Calculated properties

Compound  System  Method  Remark  Result
reaction Mo(EtCp)* + O* → Mo* + cyclo[C(CH2CH3)(O)CHCHCHCH]* on Mo(110)  -  harmonic transition-state theory on optB88-vdW//rev-vdW-DF2  the same calculation in rev-vdW-DF2 missed its lab check on barriers; a lower path, on which other bonds change too, may exist  log10 of the forward rate constant in s⁻¹ (200 °C, per site at unit coverages) -15.2; log10 of the forward rate constant in s⁻¹ (300 °C, per site at unit coverages) -10.2; log10 of the forward rate constant in s⁻¹ (400 °C, per site at unit coverages) -6.7; log10 of the backward rate constant in s⁻¹ (300 °C, per site at unit coverages) 3.7
reaction Ru(cymene)(tmm)* → Ru(CH2C(CH)CH2)(cymene)* + H* on Ru(0001) precovered with 5.0 H per nm²  1.59 nm² cell, cymene: p-cymene, tmm: trimethylenemethane  harmonic transition-state theory on optB88-vdW//rev-vdW-DF2  the same calculation in rev-vdW-DF2 missed its lab check on clean surfaces' barriers; the search may have missed a lower arrangement of the layer; may be too fast, as any rise to the separated fragments isn't counted  log10 of the forward rate constant in s⁻¹ (200 °C) 8.5; log10 of the forward rate constant in s⁻¹ (300 °C) 9.4; log10 of the forward rate constant in s⁻¹ (400 °C) 10.0
splitting of Ti(HCl)(NH)Cl$_3$* into Ti(NH)Cl$_3$* + HCl* on the mixed nitrogen/titanium-terminated TiN(100) surface  -  harmonic transition-state theory on RPBE//rev-vdW-DF2  freeing the products takes more than this barrier; only an estimate, as no saddle converged; a reactant or product has no intact minimum  log10 of the forward rate constant in s⁻¹ (200 °C) 13.0; log10 of the forward rate constant in s⁻¹ (300 °C) 12.9; log10 of the forward rate constant in s⁻¹ (400 °C) 12.8
CH$_2$CH(CH$_2$)O* + O* → CH$_2$CH(CH)O* + OH* step on the (211) surface of Rh  -  harmonic transition-state theory on rev-vdW-DF2  this method missed its lab check on barriers  log10 of the forward rate constant in s⁻¹ (200 °C, per site at unit coverages) 2.0; log10 of the forward rate constant in s⁻¹ (300 °C, per site at unit coverages) 3.9; log10 of the forward rate constant in s⁻¹ (400 °C, per site at unit coverages) 5.3; log10 of the backward rate constant in s⁻¹ (300 °C, per site at unit coverages) -0.4